Ge7SeTe6 (R3) | r²SCAN | effective mass of electrons 0.20 mₑ
Hf2ZrSnO8 (Amm2) | LDA | effective mass of electrons 0.63 mₑ
Sr2AlTaO6 (strontium aluminum tantalate) (P4/mmm) | r²SCAN (remark: doubtful) | effective mass of electrons 0.43 mₑ
MoSeTe (Pm), +1.6% biaxial strain in the (001) plane, other dimensions held | vdW-DF-C09 | effective mass of electrons 0.81 mₑ
GaInO3 (R3c), +3% biaxial strain in the (0001) plane | GLLB-SC | effective mass of electrons 0.22 mₑ
ordered Mg0.5Cd0.5Te (R3m), +1.5% biaxial strain in the (0001) plane, other dimensions held | GLLB-SC | effective mass of electrons 0.14 mₑ
ordered Hf0.5Zr0.5Se2, 2D sheet, +3% uniaxial strain along a shortest lattice vector, other dimensions held | rVV10 | effective mass of electrons 0.31 mₑ
ordered AlP0.5As0.5 (P3m1) | revPBE+D3(BJ) | effective mass of electrons 0.32 mₑ
ZrGeSi2O8 (C2/m) | GGA-PBE | effective mass of electrons 0.90 mₑ
NaH2As3O9 (P-1), +1% biaxial strain in the (001) plane | GGA-PBEsol | effective mass of electrons 0.51 mₑ
half-Heusler TaFeSb (F-43m) | GLLB-SC | effective mass of electrons 0.38 mₑ
Ga6Se5S (Cm) | rev-vdW-DF2 | effective mass of electrons 0.11 mₑ
wurtzite magnesium telluride, +1.5% biaxial strain in the (10-10) plane | GGA-PBE | effective mass of electrons 0.17 mₑ
rhombohedral perovskite lanthanum gallium oxide, +1.5% biaxial strain in the (0001) plane | GGA-PBEsol | effective mass of electrons 0.49 mₑ
ordered Ba0.5Ca0.5F2 (P4/mmm), +3% biaxial strain in the (001) plane | LDA | effective mass of electrons 0.58 mₑ
SnHfSi2O8 (Immm) | GGA-PBEsol | effective mass of electrons 0.34 mₑ
RbAlO2 (Fd-3m) | GGA-PBEsol | effective mass of electrons 0.38 mₑ
BHfN2Cl (I-4m2) | vdW-DF-cx | effective mass of electrons 1.22 mₑ
Zn2Na2CSe (P4mm), -2.4% uniaxial strain along [001] | vdW-DF-cx | effective mass of electrons 0.12 mₑ
BiNaO2 (C2/c) | PBE+D4 | effective mass of electrons 0.36 mₑ
MgAl2ZrO6 (P4/mmm) | GGA-PBEsol (remark: doubtful) | effective mass of electrons 0.66 mₑ
Zn3S2Se (R3) | GGA-PBEsol | effective mass of electrons 0.15 mₑ
TiHfMg4O8 (P222_1) | GGA-PBEsol (remark: doubtful) | effective mass of electrons 4.57 mₑ
ZnCdMgO3 (P3m1) | r²SCAN | effective mass of electrons 0.27 mₑ
SnZnPbSe4 (I-4) | rev-vdW-DF2 | effective mass of electrons 0.66 mₑ
ordered GaTe0.25Se0.75 (P3m1), +1.5% shear strain between [1-100] and [0001] | PBE+D3(BJ) | effective mass of electrons 0.09 mₑ
WSeS (P-6m2), -2.25% uniaxial strain along [11-20], other dimensions held | GFN1-xTB (tight binding) (remark: doubtful) | effective mass of electrons 0.75 mₑ
PbSi5C6 (P3m1) | GLLB-SC | effective mass of electrons 0.53 mₑ
WMoSSe3 (P3m1), +3% uniaxial strain along [0001], other dimensions held | GLLB-SC | effective mass of electrons 0.74 mₑ
HgBrI (P-4m2) | PBE+D3(BJ) | effective mass of electrons 0.19 mₑ
AlCuSSe (R3m) | LDA (remark: doubtful: the gap is so narrow that the bands may be inverted) | effective mass of electrons 0.15 mₑ
cubic perovskite potassium metaniobate, on the lattice of RbNbO3 | vdW-DF-C09 | effective mass of electrons 0.38 mₑ